We ran HSE06 on rhombohedral TlTaF<sub>6</sub> [R-3] and found that its ΔE<sub>f</sub> is -3.1 eV atom⁻¹.
We ran r2SCAN+rVV10 on cubic double perovskite Ba<sub>2</sub>LuBiO<sub>6</sub> and found that its ΔE<sub>f</sub> is -2.8 eV atom⁻¹.
When orthorhombic SeBr<sub>2</sub> (selenium dibromide) [Fdd2] is calculated with r2SCAN+rVV10, the ΔE<sub>f</sub> is 0.0 eV atom⁻¹.
When trigonal NaBa<sub>2</sub>N [P-3m1] is calculated with r2SCAN+rVV10, the ΔE<sub>f</sub> is -0.5 eV atom⁻¹.
In experiments on K5As4 (C2/m), the formation enthalpy is -452.7 kJ/mol (298 K). We ran r²SCAN on monoclinic K<sub>5</sub>As<sub>4</sub> [C2/m] and found that its ΔE<sub>f</sub> is -0.6 eV atom⁻¹.
We ran r2SCAN+rVV10 on orthorhombic Cs<sub>2</sub>SiI<sub>4</sub> [Fmm2] and found that its ΔE<sub>f</sub> is -1.1 eV atom⁻¹.
We ran r2SCAN+rVV10 on orthorhombic BaCuBr<sub>3</sub> [Ama2] and found that its ΔE<sub>f</sub> is -1.6 eV atom⁻¹.
When VSi2 (P6222) is measured, the formation enthalpy is -125.52 kJ/mol (298 K). When VSi2 [Fddd] is calculated with r²SCAN, the ΔE<sub>f</sub> is -0.4 eV atom⁻¹.